First-principles data

Cu7Pt12Pd12Ir in Pm-3m, (111) surface, slab: large | RPBE | H2O adsorption energy using the revised PBE functional of Hammer, Hansen and Nørskov -0.27 eV | NH3 adsorption energy using the revised PBE functional of Hammer, Hansen and Nørskov -1.05 eV | RPBE adsorption energy difference (H2O minus NH3) 0.79 eV